Simulation summary

PBEsol predicts that neutral Hf on the Ta site (HfTa) (site 5 of 5) in Ta$_{7}$HfC$_{8}$ in P2/m (32 atoms/cell) has a density of states within about 0.4 eV of the Fermi level of 0.290 states/eV per atom. HSE03 gives K substituting for Sr (K$_{Sr}$) (9-fold site) in Ruddlesden–Popper V$_{2}$Sr$_{3}$O$_{7}$ (substituted fraction x = 1/12) a net spin moment of the cell of 7 μB and a largest spin moment on one atom of 0.971 μB.